Compound & Symmetry & Case & measured & Theory & Result \\
\hline
Ti2Ta2Nb2C3 & C2/m & - & - & MACE-MPA-0 (machine-learned potential) & Hill shear modulus 78.85 GPa; E_VRH 210.7 GPa; Poisson's ratio (Voigt–Reuss–Hill average) 0.336; aggregate compressional wave velocity VP 5.917 km s⁻¹; S-wave velocity of the polycrystalline material 2.941 km s⁻¹; Debye temperature from elastic constants 410.1 K \\
TiSi2O6 & C2 & under +1.8% shear between [001] and [010] & - & r²SCAN & reciprocal of the direction-averaged inverse hole effective mass 2.658 mₑ; ΔE vs. the undeformed cell 0.317 meV/atom; shear component of the stress tensor 0.409 GPa \\
Al3Mn2Ir & P4/mmm & - & - & GGA-PBEsol & DOS within ~0.2 eV of EF 0.676 states/eV per atom; degree of spin polarisation around EF -76.61 %; largest atomic spin magnetic moment 1.781 μ_B; MCA energy (positive for easy-axis anisotropy) 0.025 meV/atom; MAE per unit volume (positive for easy-axis anisotropy) 0.313 MJ/m³; orbital magnetic moment of the most magnetic element 0.040 μ_B \\
Cr3Si-type trimolybdenum silicide & - & - & band gap = 0 eV (a metal, no gap) & revTPSS & computed electronic band gap 0.0 eV \\
C18H10F2N2O4 & P-1 & pressure: 3 GPa & - & r2SCAN+D3(BJ) & DOS within ~0.4 eV of EF 0.076 states/eV per atom \\
ScSiGeTaO8 & I-4m2 & biaxial ε∥ = +1.6%, (001) plane & - & r²SCAN & a-axis lattice constant 6.661 angstrom; unit-cell parameter c 5.994 angstrom; ρ 5.678 g/cm^3; average nearest-neighbour interatomic distance 1.758 angstrom; shortest Ge nearest-neighbour distance 1.741 angstrom; longest Ge–neighbour distance in the first coordination sphere 1.741 angstrom \\
KAlTe2 & C2/c & - & - & SevenNet-l3i5+D3(BJ) (machine-learned potential) & Hill shear modulus 8.27 GPa; E_VRH 21.65 GPa; Poisson's ratio (Voigt–Reuss–Hill average) 0.309; aggregate compressional wave velocity VP 2.786 km s⁻¹; S-wave velocity of the polycrystalline material 1.464 km s⁻¹; Debye temperature from elastic constants 149.6 K \\
Bi2LaLi2K & P-3m1 & - & - & GGA-PBEsol & bulk modulus K 23 GPa \\
Fe5ZrSc4 & P4/mmm & pressure: 6 GPa & - & PBEsol+DMFT & largest local d moment surviving at long times in the paramagnet 1.115 μ_B; maximum equal-time d-shell moment 1.987 μ_B; quasiparticle mass enhancement 1/Z 1.883 \\
C14H30Cl2N4O8 & P1 & - & - & rVV10 & longest Cl–neighbour distance in the first coordination sphere 1.496 angstrom \\
In6Te2Se3S & P3m1 & - & - & rev-vdW-DF2 & formation energy per atom -0.4 eV per atom \\
ordered Ti0.25Zr0.75Ni & Pmmm & - & - & r²SCAN & volume per atom 16 Å3/atom \\